Calculated properties

| Crystal | Case | Method | Remark | Result |
|---|---|---|---|---|
| TiN(111), with a full layer of NH in the places of the next N | reaction N-H* + Ti(OiPr)4 → N-Ti(OiPr)3* + iPrOH (first ligand exchange), 0.93 nm² cell | RPBE//r2SCAN+rVV10 | r2SCAN+rVV10 missed its lab check on barriers; a higher saddle may lie on the way; the path ends above the lowest product, and the step's own rise may be far lower | effective energy barrier including the desorption step (largest climb from any state to any later state) 2.69 eV |
| dried amorphous SiO2, with strained, exposed Si and 1.4 free OH per nm² | reaction O-H* + Si2Cl6 → O-Si(SiCl3)Cl2* + HCl (first ligand exchange; SiCl3 = trichlorosilyl), computational cell spanning 1.45 nm^2 | rev-vdW-DF2//r2SCAN+rVV10 | r2SCAN+rVV10 missed its lab check on barriers; includes a rearrangement after desorption; may bind too strongly, as part of the slab is held; one patch of a glass that a learned potential made | overall Ea (max. rise from any state to a later state, incl. desorption) 0.89 eV |
| hydroxylated rutile SnO2(110) at terminal and bridging OH coverages of 4.7 and 4.7 per nm² | reaction O-H* + Sn(tBu)(NMe2)3 → O-Sn(tBu)(NMe2)2* + HNMe2 (first ligand exchange), 1.29 nm² simulation cell | HSE06-D3(BJ)//r2SCAN+rVV10 | r2SCAN+rVV10 missed its lab check on barriers; no saddle was found; sensitive to the slab's thickness; the barrier from the intact adsorbed state is unknown | effective energy barrier including the desorption step (largest climb from any state to any later state) 0.74 eV |
| outward diffusion of F at the Si/Ti-terminated Ti5Si3(0001) surface | 2.1 F atoms/nm², from its most stable site 2.15 to 4.3 Å deep to that up to 2.15 Å deep | r2SCAN+rVV10 on rescaled rev-vdW-DF2 geometries | not checked against measurements; the slab may have a lower magnetic state | Ea (overall, without ZPE) 2.05 eV |
| out-diffusion of H at the ferromagnetically ordered Co(0001) surface | H coverage 14.7 nm⁻² (7 per cell), least strongly bound atom, lowest-energy site at depth 2.15–4.3 Å → lowest-energy subsurface site at depth ≤ 2.15 Å, others stay on the surface | rev-vdW-DF2 | not checked against measurements | Ea (overall, without ZPE) 0.61 eV; ZPE-corrected barrier minus uncorrected barrier 0.02 eV; prefactor of the rate constant at 300 °C 9.3e+12 s⁻¹ |
| inward diffusion of B at the stepped Ru(10-15) surface | 1.0 B atoms/nm², from its most stable site on the surface to that up to 2.15 Å deep | r2SCAN+rVV10 on rescaled rev-vdW-DF2 geometries | not checked against measurements; the highest saddle may be that of a move along the surface; the saddle leads to a state with a displaced host atom | Ea (overall, without ZPE) 1.81 eV |
| outward migration of O at the tetragonal MoSi2(110) surface with mixed Mo/Si termination | oxygen at 1.9 atoms/nm², resurfacing from the most favorable site at most 2.15 Å deep to the most favorable surface site | RPBE on rescaled rev-vdW-DF2 geometries | not checked against measurements; a host atom moved far off its site | Ea (overall, without ZPE) 0.00 eV |
| α-AlF3(01-12) with one added AlF3 unit | ligand transfer F* + Hhfac → hfac* + HF, which hands hfac to the added Al atom (originally bonded to 5 F), 1.92 nm² cell | ωB97M-V//r2SCAN+rVV10 | r2SCAN+rVV10 missed its lab check on barriers; a higher saddle may lie on the way; a lower path may exist; the barrier may be largely the molecule's release from another site; the product has a lower form | overall activation barrier including product desorption (maximum energy increase from any state to a subsequent one) 2.29 eV |
| outward diffusion of O at the Ni/Si-terminated NiSi(010) surface | axes b < a < c, 1.7 O atoms/nm², from its most stable site 2.15 to 4.3 Å deep to that up to 2.15 Å deep | RPBE on rescaled rev-vdW-DF2 geometries | not checked against measurements; metastable, as a structure with a displaced host atom lies lower; the saddle leads to a state with a displaced host atom | Ea (overall, without ZPE) 0.10 eV |
| hydroxylated α-Al2O3(0001), with 15.3 bridging OH per nm² | reaction O-H* + O-HfCl3* → (O)2HfCl2* + HCl (later ligand exchange; following O-H* + HfCl4 → O-HfCl3* + HCl; the grafted Hf is bonded to one O and two OH of the surface), 1.37 nm² cell | ωB97M-V//r2SCAN+rVV10 | r2SCAN+rVV10 missed its lab check on barriers; a lower path may exist; the path ends above the lowest product, and the step's own rise may be far lower | effective energy barrier including the desorption step (largest climb from any state to any later state) 2.20 eV |
| hydroxylated ZnO(10-10) (wurtzite) with 3.0 terminal OH, 3.0 bridging OH and 3.0 H2O per square nanometre | reaction O-H* + SiH(NMe2)3 → O-SiH(NMe2)2* + HNMe2 (first ligand exchange), 1.34 nm² simulation cell | r2SCAN+rVV10 | this method missed its lab check on barriers; a higher saddle may lie on the way; a lower path may exist; the path ends above the lowest product, and the step's own rise may be far lower | effective energy barrier including the desorption step (largest climb from any state to any later state) 0.48 eV |
| (110)-oriented ZnF2 surface | ligand transfer F* + Hacac → acac* + HF, which hands acac to a top Zn atom (originally bonded to 5 F), in-plane supercell area: 1.65 nm2 | RPBE//r2SCAN+rVV10 | r2SCAN+rVV10 missed its lab check on barriers; a lower path may exist; the product has a lower form | overall activation barrier including product desorption (maximum energy increase from any state to a subsequent one) 1.12 eV |